Computed values

HfMn3Pt12 (P4/mmm) by r²SCAN => 11 component of the elastic stiffness tensor in Voigt notation 322 GPa, 12 component of the elastic stiffness tensor in Voigt notation 185 GPa, 13 component of the elastic stiffness tensor in Voigt notation 186 GPa, 33 component of the elastic stiffness tensor in Voigt notation 322 GPa, 44 component of the elastic stiffness tensor in Voigt notation 118 GPa, 66 component of the elastic stiffness tensor in Voigt notation 116 GPa
In3Rh2Zr2 (C2/m) by r²SCAN => 46 component of the elastic stiffness tensor in Voigt notation -6.0 GPa
Ga4Ge2Y3 (P-62m) by r²SCAN => Ge 4s orbital occupancy per atom 1.3, Ge 4s-band center vs. EF (occupied states) -9.05 eV, Ge 4p orbital occupancy per atom 2.9, Ge 4p-band center vs. EF (occupied states) -3.11 eV
BaCo4P4Y (P4/mmm) by r²SCAN => Y magnetic moment 0.05 μ_B, Co magnetic moment 0.76 μ_B
NiTeY2 (Cmcm) by r²SCAN => Y 4d PDOS at EF (states/eV/Y atom) 0.77, Ni 3d PDOS at EF (states/eV/Ni atom) 0.41, Te 5s PDOS at EF (states/eV/Te atom) 0.005, Te 5p PDOS at EF (states/eV/Te atom) 0.094
Cr2VW3 (P4/mmm) by r²SCAN => absorptive part of the interband relative permittivity at 3 eV 24, absorptive part of the interband relative permittivity at 5 eV 23
AsHgNa (Fddd) by HSE => calculated smallest direct band-gap energy Eg,dir 1.84 eV, calculated band gap including spin-orbit coupling 1.35 eV, calculated minimum direct band gap with spin-orbit coupling 1.83 eV
double perovskite MnO6Sr2U by r2SCAN+U => Mn spin moment magnitude (with SOC) 4.20 μ_B, U spin moment magnitude (with SOC) 0.17 μ_B, total spin magnetic moment with spin-orbit coupling 4.98 μB per formula unit
HoPtSi (Pnma) by r²SCAN => DOS at the Fermi level (SOC included) 0.41 per eV per atom
AlC2HfTa2 (P63/mmc) by r²SCAN => unscreened Drude plasma frequency ħω_p 3.86 eV, lowest of the three principal unscreened plasma energies 2.32 eV, lowest plasmon energy 21.91 eV, solar absorptance of an opaque sample 49 %, T_lum (film thickness 10 nm) 25 %, width of the hyperbolic frequency range 0.02 eV
Ca2ClMnO3 (P4/nmm) by HSE => highest Mn on-site moment magnitude within atom-centered spheres 3.15 μ_B, highest O on-site moment magnitude within atom-centered spheres 0.13 μ_B
ternary skutterudite Co2Ge3Te3 by r²SCAN => Co 3d orbital occupancy per atom 8.0, centroid of the occupied Co 3d PDOS (E_VBM = 0) -1.73 eV, Ge 4s orbital occupancy per atom 1.6, centroid of the occupied Ge 4s PDOS (E_VBM = 0) -8.01 eV, Ge 4p orbital occupancy per atom 2.6, centroid of the occupied Ge 4p PDOS (E_VBM = 0) -3.17 eV
CuPt2 (Cmcm) by r²SCAN => ωp 4.78 eV, Fermi velocity vF (rms) 4.41 ×10⁵ m/s, bulk resistivity × electron mean free path 11.3 ×10⁻¹⁶ Ω m², minimum plasma energy ħω_p 3.82 eV, highest plasma frequency ωp in any direction 5.43 eV, resistivity–mean free path product along the best axis 8.95 ×10⁻¹⁶ Ω m²
CaZnSiO4·H2O (Cc) by HSE => calculated smallest direct band-gap energy Eg,dir 5.61 eV, calculated band gap including spin-orbit coupling 5.61 eV
FLaMo2O7 (P2/c) by r²SCAN => modulus of the molybdenum nuclear quadrupole coupling e²Qq/h 6.44 MHz, highest NQR transition frequency for Mo 1.88 MHz, principal EFG component Vzz at the F site 1.61 ×10²¹ V/m², EFG asymmetry parameter η at the F site 0.02
F6InMoTl2 (Pmmn) by r2SCAN+U => volume per atom 20.5 Å^3/atom
CsSnI2Cl (Cm) by r2SCAN+rVV10 => E_form -1.25 eV/atom
Fe5Ga (C2/m) by r²SCAN => ωp 5.65 eV, Fermi velocity vF (rms) 5.63 ×10⁵ m/s, bulk resistivity × electron mean free path 9.95 ×10⁻¹⁶ Ω m², minimum plasma energy ħω_p 5.29 eV, highest plasma frequency ωp in any direction 5.88 eV, resistivity–mean free path product along the best axis 9.33 ×10⁻¹⁶ Ω m²
BiSbTi6 (Amm2) by r²SCAN => ρλ figure of merit along the worst transport axis 32.0 ×10⁻¹⁶ Ω m²
InRu2Zr3 (P4/mmm) by r²SCAN => modulus of the indium nuclear quadrupole coupling e²Qq/h 106 MHz, highest NQR transition frequency for In 17.6 MHz
AgAu2Zr (Pmmn) by r²SCAN => DOS at the Fermi level (SOC included) 0.46 per eV per atom
As2AuBa6N (P21/c) by r2SCAN+rVV10 => principal EFG component Vzz at the As site -4.23 ×10²¹ V/m², EFG asymmetry parameter η at the As site 0.82, modulus of the arsenic nuclear quadrupole coupling e²Qq/h 31.8 MHz, highest NQR transition frequency for As 17.6 MHz, principal EFG component Vzz at the N site -1.19 ×10²¹ V/m², EFG asymmetry parameter η at the N site 0.69
Ba3Mg2In7 (R-3m) by r²SCAN => CIE L* 84, CIE a* -1, CIELAB b* 0.00, C*ab 1
AlPtZr2 (Amm2) by r²SCAN => dNN(Pt–Al) 2.64 Å, dNN(Zr–Al) 2.85 Å, dNN(Zr–Pt) 2.85 Å